Simulation summary

compound & space group & method & result \\
\hline
Sr4NiAu & C2/c, #15 & r2SCAN & quadrupole coupling size (Au) 110 MHz; highest NQR line (Au) 55.3 MHz \\
K2Hg(SeO3)2 & R-3m, #166 & r2SCAN & quadrupole coupling size (Hg) 80.9 MHz; highest NQR line (Hg) 40.4 MHz \\
BaAuTe2 & I-42d, #122 & r2SCAN+rVV10 & quadrupole coupling size (Au) 186 MHz; highest NQR line (Au) 93.1 MHz \\
K2OsCOBr5 & Pnma, #62 & r2SCAN+rVV10 & quadrupole coupling size (Os) 1259 MHz; highest NQR line (Os) 630 MHz; field gradient Vzz (C) -6.00 ×10²¹ V/m²; field gradient Vzz (O) 0.45 ×10²¹ V/m²; field gradient's asymmetry (O) 0.65 \\